Calculated properties

compound & space group & case & functional & theoretical E_gap [eV] \\
\hline
CrLaSe3 & Pnma, no. 62 & (010) surface plane, 5.9 Å thick film & hybrid DFT (HSE06) & 0.97 \\
KCNSe & Pbcm & - & DFT-PBEsol & 3.47 \\
Au3Hf2 & P4/nmm, no. 129 & (101) surface plane, 10.2 Å thick film & DFT-PBEsol & 0.00 \\
AlWTi2 & Fm-3m, no. 225 & (110) surface plane, 8.9 Å thick film & AM05 & 0.00 \\
ordered Ga0.2Al0.8N & Immm, no. 71 & - & DFT-PBEsol & 3.03 \\
Ir2Ba2BGe2 & C2/m, no. 12 & - & HSE12s & 0.00 \\
ordered Ta0.5Nb0.5Zn & P4mm, no. 99 & - & DFT (r2SCAN) & 0.00 \\
Ga4P3Sb & I-42m & (100) surface, 14.0 Å film & hybrid DFT (HSE06) & 0.42 \\
Nb3CN2 & P2_1, no. 4 & - & TASK & 0.00 \\
Rb2O4ICl & C2/m, no. 12 & - & DFT-PBEsol & 1.30 \\
Fe2Co3 & - & (0001) film, about 10 Å thick ({111} on the underlying cubic axes), with Mn for the outermost Fe & PBEsol+DMFT & 0.00 \\
AcHO2 & P2_1/m, no. 11 & (100) surface plane, 4.3 Å thick film & DFT (r2SCAN) & 3.53 \\
Ga4TeSe2S & Pm, no. 6 & - & DFT (r2SCAN) & 1.23 \\
HfNbCSn & P6_3mc, no. 186 & (11-20) surface plane, 8.1 Å thick film & DFT (r2SCAN) & 0.00 \\
ZnGaAsS & R3m & (11-20) surface, 9.8 Å film & r2SCAN+D3(BJ) & 1.94 \\
Hf5CuZn4 & P4/mmm & (101) surface, 9.5 Å film & hybrid DFT (HSE06) & 0.00 \\